Simulation summary

crystal & system & functional & remark & result \\
\hline
surface reaction CoCl₂* + SiI₃* ⟶ CoCl* + SiClI₃* on the Si-terminated CoSi₂(111) slab & - & RPBE//rev-vdW-DF2 & this method puts whole depositions too far uphill & ΔE_rxn (species adsorbed separately) 0.57 eV \\
surface reaction Nb(CH₃)₃Cl₂* + SiH₃* ⟶ Nb(CH₃)₃Cl* + SiH₃Cl* on the Si-terminated NbSi₂(101̄2) slab & - & r²SCAN+rVV10//rev-vdW-DF2 & this method puts whole depositions too far uphill & ΔE_rxn (species adsorbed separately) -0.10 eV \\
unpassivated a-Al₂O₃ slab without adsorbates & reaction Hf(NEtMe)4 → Hf(NEtMe)3* + NEtMe* (Hf(NEtMe)4 = tetrakis(ethylmethylamido)hafnium), supercell area of 1.11 nm² & rev-vdW-DF2//r²SCAN+rVV10 & not checked against measurements; one patch of a glass that a learned potential made & adsorbed-product state energy with respect to the isolated reactants -3.04 eV \\
reaction Al(CH3CH(CH2)CH3)(Me-amd)* → Al(CH3CH(CH2)CH3)* + Me-amd* on Al-terminated θ-CuAl2(001) & Me-amd: N,N'-dimethylacetamidinate & RPBE//rev-vdW-DF2 & this method puts whole depositions too far uphill & ΔE_rxn (species adsorbed separately) -0.44 eV \\
α-quartz SiO₂(0001) with a geminal silanol density of 9.7 nm⁻² & etch step (*O)SiF3 + PF5(g) → *OPF4 + SiF4(g) (PF5 breaking the last Si-O back bond; once the site has reacted with 1 HF), in-plane cell area of 1.44 nm² & r²SCAN+rVV10 & not checked against measurements; other bonds change too & overall reaction energy (isolated reactants to isolated products) -0.24 eV; adsorbed product complex energy with respect to the isolated reactants 1.48 eV \\
bare Ru(0001) & reaction Ru(acac)2(CO)2 → Ru(acac)2(CO)* + CO* (Ru(acac)2(CO)2 = bis(acetylacetonato)dicarbonylruthenium) at a full inhibitor layer of (dimethylamino)trimethylsilane (bound by SiMe3(NMe2) → SiC5H14N* + ½ H2; 1.9 per nm²), less one molecule per cell,, 1.57 nm² cell & r²SCAN+rVV10 & not checked against measurements; the inhibitors move aside, over an unknown barrier & adsorbed-product state energy with respect to the isolated reactants -3.49 eV \\
the reaction HCOOH* → HCOO* + H* on Rh(111) precovered with 4.0 C per nm² & 1.01 nm² cell & rev-vdW-DF2 & not checked against measurements & ΔE_rxn (species adsorbed separately) -0.21 eV \\
surface reaction CH₃C(CH₂)N_ads → CH₃C(CH)N_ads + H_ads on single-crystal Mo(321) & - & RPBE//rev-vdW-DF2 & not checked against measurements & ΔE_rxn (species adsorbed separately) -0.68 eV \\
clean copper (111) surface & reaction Cu(hfac)2 → Cu(hfac)* + hfac* (Cu(hfac)2 = bis(hexafluoroacetylacetonato)copper), supercell area of 1.48 nm² & optB88-vdW//r²SCAN+rVV10 & not checked against measurements & reaction energy before product desorption, relative to the separated reactants, with the surface annealed -2.03 eV \\
a-Ta₂O₅ (4.7 OH/nm²) & reaction [C2H5O]* + HfCl4 → Cl* + [C2H5O]HfCl3 at a full inhibitor layer of ethanol (bound by EtOH + OH* → C2H5O* + H2O; 4.7 per nm²), supercell area of 1.27 nm² & rev-vdW-DF2//r²SCAN+rVV10 & not checked against measurements; one patch of a glass that a learned potential made; the slab has a lower form & overall reaction energy, separated reactants to separated products 0.01 eV \\
Cl-Ge(111) surface with each top Ge atom singly terminated & etch step (*Ge)3GeCl + NH3(g) → (*Ge)3Ge(NH2) + HCl(g) (NH3 replacing Cl), in-plane cell area of 1.25 nm² & rev-vdW-DF2//r²SCAN+rVV10 & not checked against measurements; other bonds change too & overall reaction energy (isolated reactants to isolated products) 0.59 eV; adsorbed product complex energy with respect to the isolated reactants 0.32 eV; desorption energy E_des of the volatile product 0.27 eV \\
surface reaction WF₆* + B* ⟶ WF₅* + BF* on the W(110) slab & - & rev-vdW-DF2 & this method puts whole depositions too far uphill; an adsorbed state has a lower form, perhaps behind a barrier & ΔE_rxn (species adsorbed separately) -2.42 eV \\